Relaxed structures from a DFT study of interstitial N at the threading mixed (a+c) dislocation in GaN (P63mc)

They can include metastable forms and reference structures, such as a clean host or a free molecule. Learned potentials proposed many of the starting structures, and made any amorphous part.

The defect in the dipole's cell (Ga336N337, charge +3), relaxed in r2SCAN:
673
Lattice="19.2073 -19.3712 2.4399 18.9034 19.3712 -3.2153 0 0 10.3674" pbc="T T T"
N 21.727 9.228 -1.779
N 17.008 11.96 -1.81
N 23.359 12.01 -1.796
N 20.203 11.981 -1.737
N 15.563 14.787 -1.721
N 18.775 14.753 -1.621
N 21.948 14.77 -1.623
Ga 28.032 7.5 -1.544
Ga 13.729 10.069 -1.47
Ga 26.456 10.196 -1.393
N 20.632 17.539 -1.412
N 17.454 17.552 -1.41
Ga 15.313 7.245 -1.345
Ga 26.597 4.766 -1.177
Ga 24.907 7.459 -1.229
Ga 16.932 10.081 -1.229
Ga 23.311 10.178 -1.187
Ga 15.422 12.894 -1.218
Ga 24.955 12.937 -1.191
Ga 18.556 7.337 -1.128
Ga 21.752 7.408 -1.095
Ga 20.136 10.132 -1.134
Ga 18.622 12.884 -1.086
Ga 21.803 12.916 -1.077
Ga 23.472 4.698 -0.971
Ga 20.315 4.623 -0.924
Ga 17.229 15.677 -0.944
Ga 20.398 15.674 -0.912
Ga 25.37 2.019 -0.759
Ga 28.564 2.135 -0.84
Ga 22.252 1.901 -0.662
Ga 19.09 18.445 -0.691
Ga 35.316 0.936 -0.635
Ga 32.177 1.187 -0.635
Ga 19.115 1.83 -0.636
Ga 24.127 -0.834 -0.367
N 32.581 4.795 -0.437
N 7.074 4.649 -0.256
Ga 12.846 0.535 -0.126
Ga 34.155 3.747 -0.14
N 10.354 4.571 -0.082
Ga 26.117 -3.566 0.042
Ga 9.877 0.845 0.04
N 8.865 7.403 -0.018
Ga 3.559 0.925 0.063
Ga 6.725 0.92 0.051
N 29.529 4.861 0.213
N 10.544 10.2 0.179
Ga 16.8 -3.796 0.307
Ga 5.435 3.7 0.28
N 12.126 7.3 0.271
Ga 8.648 3.663 0.354
N 13.734 4.381 0.435
N 27.973 7.514 0.394
Ga 28.04 -6.315 0.464
N 31.512 -4.457 0.515
Ga 7.208 6.471 0.486
N 13.765 10.101 0.496
N 26.41 10.212 0.55
Ga 11.927 3.56 0.581
Ga 31.18 4.214 0.629
N 15.343 7.241 0.625
N 12.22 -4.754 0.714
Ga 10.427 6.397 0.684
N 24.886 7.447 0.716
N 16.942 10.092 0.733
N 15.427 12.919 0.744
Ga 15.415 -6.579 0.82
N 26.578 4.732 0.764
Ga 29.599 6.679 0.841
N 18.57 7.32 0.832
N 20.127 10.137 0.822
N 23.285 10.185 0.762
N 24.907 12.967 0.757
Ga 31.389 -6.537 0.938
N 17.122 4.487 0.929
N 21.752 7.394 0.857
Ga 12.104 9.161 0.942
N 18.604 12.908 0.871
N 21.769 12.939 0.875
N 30.316 -4.003 1.02
N 33.48 -1.707 1.01
N 20.344 4.588 1.033
N 23.487 4.666 0.976
Ga 28.024 9.321 1.032
N 17.184 15.707 1.014
N 20.351 15.708 1.042
N 30.359 -1.138 1.051
N 28.683 2.054 1.108
Ga 13.683 6.257 1.059
N 7.565 -7.362 1.219
Ga 13.862 -4.044 1.177
N 25.428 1.969 1.193
Ga 15.324 9.11 1.244
Ga 13.802 11.93 1.195
Ga 12.295 -6.564 1.317
N 9.237 -4.648 1.255
N 35.316 0.999 1.327
N 32.139 1.234 1.307
N 16.001 1.634 1.345
N 19.151 1.782 1.321
N 22.299 1.86 1.293
Ga 28.17 3.897 1.347
Ga 26.495 6.581 1.276
Ga 24.887 9.28 1.322
N 19.038 18.486 1.262
Ga 33.313 -3.568 1.425
N 27.176 -0.639 1.386
Ga 16.967 6.372 1.421
Ga 18.541 9.179 1.428
Ga 17.001 11.936 1.411
Ga 23.361 12.009 1.44
Ga 10.707 -9.21 1.473
N 6.174 -4.589 1.492
Ga 20.192 6.453 1.545
Ga 23.359 6.519 1.496
Ga 21.731 9.239 1.454
Ga 20.195 11.973 1.492
Ga 15.574 14.734 1.518
N 11.201 -1.974 1.558
N 21.063 -0.951 1.644
N 24.194 -0.879 1.585
Ga 15.578 3.505 1.579
Ga 25.089 3.815 1.635
Ga 18.762 14.731 1.608
Ga 21.933 14.755 1.609
N 8.058 -1.834 1.683
N 14.758 -1.372 1.694
N 17.896 -1.057 1.711
Ga 18.793 3.651 1.735
Ga 21.969 3.724 1.743
Ga 9.179 -6.483 1.764
Ga 10.842 -3.812 1.84
N 4.897 -1.818 1.768
Ga 35.14 -0.883 1.76
Ga 32.016 -0.687 1.804
N 12.829 0.572 1.803
N 34.106 3.801 1.796
Ga 17.444 17.518 1.816
Ga 20.613 17.516 1.817
Ga 27.069 1.22 1.908
N 19.899 -3.744 2.015
N 23.073 -3.685 1.95
N 26.334 -3.583 2.018
Ga 28.84 -1.176 2.03
N 9.893 0.892 1.991
N 3.581 0.951 2.018
N 6.749 0.951 2.005
Ga 23.921 1 1.998
N 23.059 -14.716 2.137
Ga 7.78 -3.693 2.13
Ga 17.654 0.83 2.094
Ga 20.777 0.924 2.058
Ga 30.46 1.897 2.087
Ga 33.803 1.943 2.119
N 19.881 -14.727 2.19
N 21.652 -6.475 2.195
N 24.863 -6.411 2.202
N 30.05 -3.988 2.249
N 16.79 -3.881 2.244
Ga 14.65 0.574 2.244
N 5.461 3.729 2.237
N 21.631 -11.972 2.277
N 24.835 -11.946 2.28
N 23.291 -9.2 2.282
Ga 4.651 -3.677 2.261
Ga 25.817 -1.713 2.319
N 8.679 3.705 2.316
N 16.752 -14.685 2.361
N 18.469 -11.978 2.418
N 20.106 -9.244 2.358
N 26.521 -9.151 2.374
N 18.497 -6.536 2.365
N 28.13 -6.285 2.445
Ga 19.54 -1.879 2.428
Ga 22.684 -1.815 2.366
Ga 12.874 -1.393 2.401
Ga 9.706 -0.995 2.386
N 31.032 3.783 2.446
N 7.234 6.496 2.445
Ga 19.594 -18.46 2.533
Ga 16.386 -2.037 2.523
Ga 3.352 -0.916 2.502
Ga 6.523 -0.92 2.458
N 11.96 3.597 2.54
N 16.953 -9.254 2.602
N 10.463 6.426 2.649
Ga 21.466 -15.683 2.73
N 15.346 -11.93 2.717
Ga 21.517 -4.609 2.69
Ga 24.723 -4.536 2.691
Ga 11.56 1.696 2.725
Ga 2.034 1.848 2.743
Ga 8.38 1.821 2.739
Ga 5.205 1.857 2.725
Ga 18.324 -15.69 2.828
N 15.361 -6.558 2.757
Ga 18.406 -4.68 2.85
Ga 32.689 4.681 2.822
N 29.548 6.581 2.774
Ga 20.063 -12.92 2.937
Ga 23.225 -12.898 2.867
Ga 21.712 -10.143 2.945
Ga 24.892 -10.103 2.942
Ga 20.109 -7.404 2.948
Ga 23.268 -7.344 2.861
N 31.449 -6.437 2.883
N 12.137 9.171 2.913
N 13.804 -9.23 2.986
Ga 26.481 -7.278 2.953
Ga 28.05 -4.376 2.956
N 13.747 -3.777 2.997
Ga 7.093 4.616 2.965
N 13.74 6.276 3.036
N 27.981 9.279 2.97
Ga 18.564 -10.166 3.106
Ga 28.093 -10.119 3.098
Ga 10.355 4.52 3.13
Ga 16.939 -12.899 3.153
N 12.214 -11.875 3.162
Ga 16.988 -7.435 3.222
N 26.453 6.52 3.218
Ga 8.852 7.37 3.198
N 15.347 9.126 3.211
N 13.799 11.984 3.158
Ga 29.726 -7.314 3.271
N 12.233 -6.515 3.256
Ga 15.335 -4.719 3.319
N 33.222 -3.602 3.345
N 28.092 3.767 3.292
N 24.864 9.256 3.267
Ga 15.431 -10.129 3.422
N 10.651 -9.187 3.414
N 16.993 6.36 3.384
N 23.337 6.481 3.443
N 18.554 9.178 3.387
N 21.727 9.227 3.405
Ga 10.512 10.153 3.399
N 17.01 11.957 3.373
N 20.203 11.981 3.447
N 23.359 12.009 3.388
N 15.534 3.51 3.523
Ga 29.646 4.816 3.462
N 20.188 6.429 3.5
Ga 12.086 7.261 3.481
N 15.557 14.781 3.477
Ga 13.848 -12.766 3.55
Ga 31.598 -4.622 3.606
N 25.044 3.747 3.577
Ga 28.032 7.498 3.639
N 18.77 14.754 3.566
N 21.946 14.77 3.562
Ga 13.858 -7.429 3.652
N 9.119 -6.447 3.706
N 35.095 -0.852 3.713
N 32.059 -0.677 3.731
N 18.762 3.619 3.693
N 21.933 3.678 3.696
Ga 13.757 4.391 3.667
Ga 13.725 10.079 3.716
Ga 12.281 -10.075 3.839
N 10.748 -3.732 3.774
N 28.73 -1.574 3.806
Ga 15.313 7.246 3.839
Ga 26.457 10.196 3.791
N 17.451 17.547 3.774
N 20.631 17.538 3.773
N 27.017 1.111 3.852
N 30.258 1.279 3.898
Ga 12.367 -4.712 3.961
N 17.611 0.786 4.042
N 20.733 0.871 4.01
N 23.872 0.94 3.953
Ga 26.601 4.757 4.007
Ga 24.909 7.456 3.955
Ga 16.932 10.08 3.955
Ga 23.312 10.178 3.997
Ga 15.416 12.885 3.964
Ga 24.955 12.937 3.993
Ga 10.725 -7.391 4.108
N 7.712 -3.645 4.075
N 33.761 2.026 4.078
Ga 17.079 4.538 4.144
Ga 18.557 7.336 4.056
Ga 21.754 7.407 4.089
Ga 20.136 10.132 4.05
Ga 18.62 12.883 4.098
Ga 21.802 12.916 4.107
N 4.594 -3.638 4.211
Ga 33.478 -1.789 4.248
N 14.612 0.544 4.176
Ga 23.476 4.694 4.213
Ga 17.211 15.672 4.241
N 22.643 -1.873 4.318
N 25.762 -1.796 4.268
N 12.824 -1.328 4.336
N 9.648 -0.943 4.345
Ga 28.587 2.095 4.344
Ga 20.318 4.621 4.26
Ga 20.393 15.673 4.272
N 19.496 -1.938 4.382
N 6.463 -0.873 4.413
Ga 30.267 -0.755 4.41
Ga 25.385 2.003 4.427
N 19.608 -18.427 4.49
Ga 7.589 -7.358 4.461
Ga 9.267 -4.674 4.5
N 16.388 -2.117 4.473
N 3.295 -0.875 4.456
Ga 32.132 1.148 4.545
Ga 19.12 1.828 4.548
Ga 22.261 1.897 4.521
Ga 19.085 18.442 4.493
N 21.484 -4.65 4.643
Ga 27.25 -0.679 4.617
Ga 35.311 0.939 4.551
Ga 15.978 1.708 4.57
N 21.481 -15.658 4.684
Ga 6.169 -4.604 4.73
N 24.731 -4.574 4.651
N 11.499 1.783 4.682
N 1.976 1.887 4.697
N 5.157 1.897 4.679
N 8.34 1.87 4.695
N 32.588 4.808 4.743
N 18.321 -15.659 4.778
N 23.237 -12.879 4.822
N 23.269 -7.356 4.819
N 18.338 -4.739 4.795
Ga 11.149 -2.066 4.792
Ga 24.164 -0.837 4.819
N 20.055 -12.904 4.888
N 21.705 -10.138 4.897
N 24.909 -10.096 4.9
N 20.075 -7.423 4.897
N 26.518 -7.288 4.914
Ga 8.029 -1.87 4.911
Ga 14.732 -1.288 4.931
Ga 17.872 -0.994 4.934
Ga 21.031 -0.91 4.872
N 7.074 4.644 4.927
N 28.188 -4.388 4.963
Ga 4.873 -1.842 4.997
Ga 34.148 3.74 5.038
N 16.899 -12.888 5.097
N 18.53 -10.169 5.052
N 28.127 -10.108 5.063
Ga 12.848 0.534 5.058
N 10.355 4.567 5.101
Ga 18.073 -17.521 5.243
N 16.922 -7.47 5.165
N 29.781 -7.31 5.235
Ga 19.88 -3.703 5.244
Ga 23.042 -3.651 5.164
Ga 26.302 -3.564 5.206
Ga 9.879 0.844 5.223
Ga 3.559 0.924 5.247
Ga 6.726 0.919 5.234
N 8.866 7.39 5.165
N 15.22 -4.809 5.256
Ga 19.941 -14.759 5.424
Ga 23.099 -14.745 5.365
N 15.368 -10.163 5.363
Ga 21.649 -6.451 5.426
Ga 24.845 -6.4 5.429
N 29.52 4.867 5.396
N 10.547 10.177 5.373
N 13.756 -12.859 5.488
Ga 21.663 -11.984 5.508
Ga 24.843 -11.966 5.502
Ga 23.294 -9.198 5.508
Ga 16.81 -3.796 5.489
Ga 5.435 3.698 5.463
Ga 8.649 3.66 5.537
N 12.128 7.292 5.456
Ga 16.838 -14.734 5.604
Ga 20.132 -9.236 5.593
Ga 26.5 -9.174 5.587
N 13.784 -7.469 5.591
Ga 18.516 -6.506 5.605
Ga 28.11 -6.361 5.606
N 31.502 -4.512 5.561
N 13.738 4.378 5.621
N 27.97 7.516 5.577
Ga 18.523 -11.995 5.657
Ga 7.206 6.464 5.668
N 13.763 10.098 5.683
N 26.409 10.213 5.734
N 12.218 -10.12 5.777
Ga 16.999 -9.264 5.843
Ga 11.928 3.557 5.764
Ga 31.181 4.244 5.799
N 15.344 7.241 5.809
N 12.222 -4.754 5.897
N 26.577 4.73 5.948
Ga 10.428 6.392 5.867
N 24.886 7.446 5.899
N 16.941 10.093 5.918
N 23.285 10.186 5.946
N 15.422 12.916 5.926
N 24.906 12.967 5.94
Ga 15.406 -11.972 5.959
N 10.661 -7.415 6.046
Ga 15.418 -6.578 6.003
Ga 29.906 -3.563 6.05
Ga 29.595 6.685 6.025
N 18.57 7.32 6.016
N 21.752 7.393 6.04
N 20.127 10.138 6.005
Ga 31.381 -6.436 6.087
N 17.122 4.488 6.113
Ga 12.105 9.154 6.125
N 18.601 12.908 6.055
N 21.767 12.94 6.059
Ga 13.862 -9.253 6.23
N 33.476 -1.746 6.203
N 30.343 -1.53 6.215
N 20.345 4.587 6.217
N 23.489 4.662 6.16
Ga 13.684 6.255 6.242
Ga 28.022 9.323 6.215
N 17.159 15.705 6.198
N 20.342 15.708 6.226
N 28.692 2.046 6.297
Ga 12.284 -11.904 6.406
N 7.565 -7.362 6.402
N 9.238 -4.648 6.439
Ga 13.866 -4.044 6.358
N 25.434 1.957 6.379
Ga 15.323 9.112 6.424
Ga 13.789 11.938 6.355
N 19.028 18.483 6.446
Ga 12.296 -6.563 6.501
Ga 33.203 -3.634 6.539
N 35.306 0.981 6.511
N 32.084 1.152 6.489
N 16.001 1.635 6.529
N 19.153 1.783 6.505
N 22.303 1.858 6.477
Ga 28.169 3.894 6.523
Ga 26.495 6.58 6.458
Ga 24.886 9.28 6.505
N 27.233 -0.678 6.576
Ga 16.968 6.373 6.604
Ga 18.54 9.18 6.611
Ga 21.73 9.239 6.637
Ga 16.994 11.94 6.593
Ga 23.36 12.01 6.623
Ga 10.706 -9.211 6.656
N 6.174 -4.589 6.676
N 11.201 -1.973 6.742
Ga 20.192 6.453 6.728
Ga 23.36 6.517 6.679
Ga 20.192 11.974 6.675
Ga 15.525 14.742 6.675
N 21.065 -0.951 6.827
N 24.202 -0.884 6.772
Ga 15.575 3.506 6.76
Ga 25.091 3.808 6.816
Ga 18.747 14.732 6.787
Ga 21.928 14.755 6.792
Ga 9.179 -6.483 6.947
N 8.058 -1.834 6.867
N 14.758 -1.37 6.877
N 17.897 -1.055 6.894
Ga 35.126 -0.906 6.947
Ga 18.792 3.651 6.918
Ga 21.97 3.722 6.926
Ga 10.843 -3.812 7.024
N 4.896 -1.818 6.952
Ga 31.991 -0.766 6.977
N 12.829 0.573 6.987
N 34.093 3.777 6.972
Ga 17.428 17.516 6.997
Ga 20.607 17.515 6.999
N 23.062 -3.689 7.123
Ga 27.078 1.198 7.069
N 18.007 -17.478 7.198
N 19.896 -3.743 7.196
N 26.303 -3.63 7.167
N 9.893 0.892 7.175
Ga 20.777 0.924 7.24
N 3.58 0.95 7.202
N 6.749 0.952 7.189
Ga 23.922 0.996 7.182
N 23.057 -14.721 7.32
Ga 7.78 -3.693 7.313
Ga 28.83 -1.289 7.271
Ga 17.653 0.831 7.277
Ga 30.465 1.936 7.26
Ga 33.785 1.912 7.286
N 19.879 -14.728 7.374
N 21.649 -6.477 7.378
N 24.857 -6.431 7.392
N 16.79 -3.88 7.427
Ga 4.65 -3.678 7.445
Ga 14.649 0.575 7.428
N 5.46 3.728 7.421
N 16.751 -14.686 7.549
N 21.628 -11.975 7.46
N 24.828 -11.963 7.461
N 20.104 -9.245 7.541
N 23.286 -9.209 7.464
N 18.496 -6.535 7.548
Ga 22.68 -1.819 7.545
Ga 25.809 -1.742 7.482
N 8.679 3.706 7.5
N 18.468 -11.979 7.602
N 26.499 -9.205 7.551
N 28.089 -6.481 7.567
Ga 19.539 -1.879 7.61
Ga 12.874 -1.394 7.584
Ga 9.706 -0.995 7.57
Ga 6.523 -0.92 7.642
N 31.037 3.798 7.61
N 7.232 6.496 7.629
Ga 19.593 -18.459 7.717
Ga 16.385 -2.036 7.706
Ga 3.35 -0.917 7.686
N 11.96 3.599 7.723
N 16.953 -9.252 7.785
N 10.461 6.428 7.833
Ga 21.464 -15.685 7.914
N 15.349 -11.925 7.899
N 15.361 -6.557 7.941
Ga 21.505 -4.611 7.87
Ga 24.676 -4.553 7.862
Ga 11.56 1.697 7.909
Ga 2.031 1.847 7.926
Ga 8.38 1.821 7.923
Ga 5.204 1.857 7.908
Ga 18.322 -15.691 8.012
Ga 23.257 -7.356 8.045
Ga 18.403 -4.679 8.033
Ga 27.83 -4.653 8.009
N 29.746 -3.904 8.018
Ga 32.694 4.677 8.007
N 29.548 6.584 7.958
Ga 20.061 -12.922 8.121
Ga 23.22 -12.906 8.051
Ga 21.706 -10.147 8.128
Ga 24.877 -10.129 8.127
Ga 20.105 -7.406 8.132
Ga 26.446 -7.36 8.142
N 31.44 -6.438 8.068
Ga 7.093 4.616 8.149
N 12.128 9.183 8.098
N 13.804 -9.228 8.17
N 13.746 -3.775 8.178
N 13.736 6.281 8.22
N 27.981 9.28 8.154
Ga 16.937 -12.901 8.337
N 12.214 -11.874 8.347
Ga 18.561 -10.167 8.29
Ga 28.091 -10.135 8.279
Ga 10.355 4.521 8.314
N 13.808 11.984 8.329
Ga 16.987 -7.434 8.406
Ga 29.722 -7.331 8.443
N 12.233 -6.514 8.44
N 26.451 6.526 8.4
Ga 8.849 7.371 8.382
N 15.348 9.126 8.393
N 24.864 9.258 8.45
Ga 15.334 -4.717 8.503
N 33.129 -3.633 8.515
N 28.09 3.783 8.469
Ga 15.431 -10.126 8.605
N 10.65 -9.186 8.597
Ga 29.65 4.823 8.647
N 16.992 6.361 8.567
N 23.335 6.484 8.626
N 18.553 9.18 8.57
Ga 10.494 10.161 8.577
Ga 13.852 -12.758 8.735
Ga 31.459 -4.61 8.742
N 15.531 3.512 8.705
N 20.187 6.431 8.683
Ga 12.082 7.266 8.665
Ga 13.858 -7.428 8.835
N 25.041 3.755 8.758
Ga 13.754 4.393 8.849
N 9.118 -6.446 8.89
N 35.071 -0.862 8.899
N 32.032 -0.646 8.895
N 18.76 3.62 8.876
N 21.931 3.679 8.879
Ga 12.281 -10.073 9.022
N 10.748 -3.731 8.958
N 27.007 1.13 9.015
Ga 12.367 -4.711 9.144
N 28.714 -1.46 9.133
N 23.864 0.944 9.136
N 30.266 1.37 9.076
N 17.607 0.788 9.226
N 20.727 0.873 9.193
N 33.786 2.039 9.242
Ga 10.725 -7.39 9.291
N 7.711 -3.644 9.258
Ga 17.076 4.538 9.327
N 4.59 -3.638 9.395
N 25.724 -1.8 9.429
Ga 33.43 -1.793 9.417
N 14.61 0.545 9.36
N 22.616 -1.876 9.497
N 12.822 -1.326 9.519
N 9.646 -0.943 9.529
Ga 7.588 -7.357 9.645
N 19.484 -1.938 9.564
N 3.291 -0.875 9.64
N 6.461 -0.872 9.597
N 19.604 -18.429 9.674
Ga 9.266 -4.673 9.684
N 16.382 -2.117 9.656
Ga 30.27 -0.518 9.667
N 21.443 -4.657 9.824
N 24.611 -4.588 9.825
Ga 29.14 -3.222 9.769
Ga 27.128 -0.604 9.848
Ga 15.975 1.71 9.753
N 21.479 -15.66 9.868
Ga 6.167 -4.603 9.913
N 11.497 1.785 9.866
N 1.976 1.887 9.88
N 5.156 1.899 9.863
N 8.339 1.872 9.879
N 18.316 -15.665 9.963
N 23.234 -12.882 10.006
N 23.248 -7.37 10.002
N 18.322 -4.742 9.978
N 27.738 -4.502 9.957
Ga 11.147 -2.065 9.976
N 20.051 -12.908 10.072
N 21.698 -10.144 10.081
N 24.901 -10.103 10.087
N 20.064 -7.429 10.081
N 26.491 -7.307 10.113
Ga 8.028 -1.87 10.095
Ga 14.728 -1.288 10.115
Ga 17.864 -0.992 10.118
Ga 21.015 -0.907 10.056
N 18.525 -10.174 10.236
N 28.118 -10.106 10.245
Ga 4.87 -1.841 10.18
N 16.894 -12.897 10.281
N 16.917 -7.472 10.349
Ga 18.066 -17.528 10.426
N 29.743 -7.261 10.43
N 15.214 -4.81 10.44
Ga 19.857 -3.704 10.431
Ga 22.98 -3.653 10.358
Ga 23.097 -14.747 10.549
N 15.367 -10.166 10.547
Ga 19.937 -14.763 10.608
Ga 21.635 -6.455 10.61
Ga 24.814 -6.407 10.61
N 13.758 -12.863 10.673
Ga 21.659 -11.988 10.693
Ga 24.84 -11.969 10.689
Ga 23.286 -9.204 10.694
Ga 16.828 -14.746 10.783
Ga 18.519 -12.001 10.84
Ga 20.127 -9.24 10.778
Ga 26.489 -9.176 10.779
N 13.782 -7.47 10.775
Ga 18.509 -6.508 10.789
N 12.218 -10.12 10.96
Ga 16.997 -9.266 11.028
Ga 15.406 -11.974 11.145
N 10.661 -7.415 11.23
Ga 13.861 -9.253 11.414
Ga 12.285 -11.904 11.589
N 18.01 -17.48 12.38
